At the transition-state theory on r2SCAN+rVV10 level, the reaction O-H* + HfCl4 → O-HfCl3* + HCl at a full inhibitor layer of HCOOH (bound by HCOOH + OH* → CHO2* + H2O; 4.1 per nm²), less one molecule per cell, on non-crystalline SiO2 with 4.1 surface OH groups per square nanometer (1.45 nm² slab cell, gas phase at 10 Pa) (remark: not checked against measurements; one patch of a glass that a learned potential made; the slab has a lower form; with estimated vibrations) shows an Arrhenius activation energy Ea with the adsorbed state as initial state, T = 250 °C of 0.53 eV, a log₁₀ of the Arrhenius prefactor for the surface reaction starting from the adsorbed state, in s⁻¹, at 250 °C of 13.1, a log10 k_fwd (k_fwd in s⁻¹, adsorbed reactant) at 250 °C of 8.0, a log10 kr (reverse reaction, kr in s⁻¹) at 250 °C of 10.4, an Arrhenius desorption energy E_des of the gaseous product, T = 250 °C of 0.37 eV and a log10(A_des / s⁻¹) for the gaseous product at 250 °C of 15.6.